Task: estimate the HSE result for LaTlSe2 (R-3m, No. 166).
Answer: average volume per atom 32.5 Å³ per atom

Q: What does AM05 give for TiMoPtAl5 (Pmm2, No. 25)?
A: The average volume per atom is 14.9 Å³ per atom.

Task: estimate the HISS result for In2Al5As4Bi3 (R3m, No. 160).
Answer: average volume per atom 27.7 Å³ per atom

Q: What does GGA-PBEsol give for In3Al3P2As4 (P3m1)?
A: The average volume per atom is 24.5 Å³ per atom.

Q: What does GGA-PBEsol give for InGaPSb (Pmm2, No. 25) (-1.5% [100] uniaxial strain)?
A: The average volume per atom is 26.6 Å³ per atom.

Q: What does r2SCAN+SOC give for Au2InSnBiSb (P-4m2, No. 115)?
A: The average volume per atom is 26.1 Å³ per atom.

Q: What does optPBE-vdW give for Mg5ZnO6 (P-4m2, No. 115) (external pressure of 6 GPa)?
A: The average volume per atom is 14.1 Å³ per atom.

Task: estimate the r²SCAN result for Rh3Cu6InSn2 (C2/m, No. 12).
Answer: average volume per atom 14.2 Å³ per atom